## gas-phase electron-impact dissociative ionization SiH2FI + e⁻ → I⁺ + SiH2F + 2e⁻
CCSD(T)//ωB97X-D3(BJ) results
remark: not checked against measurements
thermochemical threshold energy at 0 K: 13.50 eV

## the gas-phase dissociative ionization e⁻ + AsF2Br → AsF2 + Br⁺ + 2 e⁻
CCSD(T)//ωB97X-D3(BJ) results
remark: not checked against measurements
thermochemical threshold energy at 0 K: 14.50 eV

## CrI(g) + e⁻ → Cr⁻(g) + I(g)
B2GP-PLYP-D3(BJ)//ωB97X-D3(BJ) results
remark: not checked against measurements; includes a large, rough spin-orbit shift
thermochemical threshold energy at 0 K: 2.25 eV

## gas-phase dissociative electron attachment e⁻ + B(SMe)3 → B(SMe)2 + SMe⁻
CCSD(T)//ωB97X-D3(BJ) results
remark: not checked against measurements
thermochemical threshold energy at 0 K: 2.43 eV

## gas-phase dissociative electron attachment e⁻ + Ni(MeCp)H → NiH⁻ + MeCp
B2GP-PLYP-D3(BJ)//ωB97X-D3(BJ) results
remark: not checked against measurements; a ground state's spin is unsure
thermochemical threshold energy at 0 K: 2.69 eV

## the gas-phase dissociative electron attachment e⁻ + Ta(NtBu)(OH) → Ta(NtBu) + OH⁻
ωB97M-V//ωB97X-D3(BJ) results
remark: not checked against measurements; spin-contaminated
thermochemical threshold energy at 0 K: 3.42 eV

## gas-phase ion-pair formation e⁻ + InBr3(thf) → InBr3⁻ + THF⁺ + e⁻, thf: tetrahydrofuran
B2GP-PLYP-D3(BJ)//ωB97X-D3(BJ) results
remark: not checked against measurements
thermochemical threshold energy at 0 K: 8.08 eV

## F⁻ + HfH2⁺ ion-pair channel of gas-phase HfH2F under electron impact
CCSD(T)//ωB97X-D3(BJ) results
remark: not checked against measurements; a structure keeps a stray imaginary mode
thermochemical threshold energy at 0 K: 10.79 eV

## gas-phase dissociative electron attachment e⁻ + TiCl3(NEt2) → TiCl2(NEt2)⁻ + Cl
ωB97M-V//ωB97X-D3(BJ) results
remark: not checked against measurements
thermochemical threshold energy at 0 K: 2.64 eV

## gas-phase ion-pair formation e⁻ + PdMe → Pd⁺ + CH3⁻ + e⁻
PBE0-D3(BJ)//ωB97X-D3(BJ) results
remark: not checked against measurements
thermochemical threshold energy at 0 K: 10.26 eV

## the gas-phase dissociative electron attachment e⁻ + P(OEt)2 → P(OEt) + OEt⁻
B2GP-PLYP-D3(BJ)//ωB97X-D3(BJ) results
remark: not checked against measurements
thermochemical threshold energy at 0 K: 1.93 eV

## CH3CHBr⁺ + H + 2e⁻ channel in electron ionization of gaseous C2H5Br, parent molecule: bromoethane
PBE0-D3(BJ)//ωB97X-D3(BJ) results
thermochemical threshold energy at 0 K: 11.80 eV

## gas-phase ion-pair formation e⁻ + CuCp(PMe3) → Cu(PMe3)⁺ + Cp⁻ + e⁻
B2GP-PLYP-D3(BJ)//ωB97X-D3(BJ) results
remark: not checked against measurements
thermochemical threshold energy at 0 K: 7.15 eV

## gas-phase dissociative electron attachment e⁻ + SiEt2 → SiEt⁻ + C2H5
CCSD(T)//ωB97X-D3(BJ) results
remark: not checked against measurements
thermochemical threshold energy at 0 K: 2.08 eV

## gas-phase dissociative ionization e⁻ + MoCp2(OH)2 → MoCp2(OH) + OH⁺ + 2 e⁻
PBE0-D3(BJ)//ωB97X-D3(BJ) results
remark: not checked against measurements
thermochemical threshold energy at 0 K: 15.83 eV

## the gas-phase dissociative electron attachment e⁻ + TeCl(SH) → TeCl⁻ + SH
CCSD(T)//ωB97X-D3(BJ) results
remark: not checked against measurements
thermochemical threshold energy at 0 K: -0.14 eV

## electron-impact ion-pair formation from gas-phase GeCl4(NH3) producing GeCl4⁻ and NH3⁺
r²SCAN-D4//ωB97X-D3(BJ) results
remark: not checked against measurements
thermochemical threshold energy at 0 K: 8.03 eV

## gas-phase ion-pair formation e⁻ + B(vinyl)2 → B(vinyl)⁺ + C2H3⁻ + e⁻
ωB97M-V//ωB97X-D3(BJ) results
remark: not checked against measurements
thermochemical threshold energy at 0 K: 11.87 eV

## ZnBr⁺ + Br + 2e⁻ channel in electron ionization of gaseous ZnBr2
r²SCAN-D4//ωB97X-D3(BJ) results
remark: not checked against measurements
thermochemical threshold energy at 0 K: 12.71 eV

## gas-phase dissociative electron attachment e⁻ + In(O)Me → InO + CH3⁻
B2GP-PLYP-D3(BJ)//ωB97X-D3(BJ) results
remark: not checked against measurements
thermochemical threshold energy at 0 K: 2.38 eV

## gas-phase dissociative electron attachment e⁻ + SnMe3(NHtBu) → SnMe2(NHtBu) + CH3⁻
B2GP-PLYP-D3(BJ)//ωB97X-D3(BJ) results
remark: not checked against measurements
thermochemical threshold energy at 0 K: 2.83 eV

## dissociative electron capture by gaseous GeFBr to give GeF⁻ and atomic bromine
CCSD(T)//ωB97X-D3(BJ) results
remark: not checked against measurements
thermochemical threshold energy at 0 K: 2.59 eV

## CuH⁺ + Cl + 2e⁻ channel in electron ionization of gaseous CuHCl
ωB97M-V//ωB97X-D3(BJ) results
remark: not checked against measurements
thermochemical threshold energy at 0 K: 11.88 eV

## the gas-phase dissociative ionization e⁻ + RuH2Cl → RuHCl + H⁺ + 2 e⁻
r²SCAN-D4//ωB97X-D3(BJ) results
remark: not checked against measurements; a species has a lower, rearranged form; a ground state's spin is unsure
thermochemical threshold energy at 0 K: 16.19 eV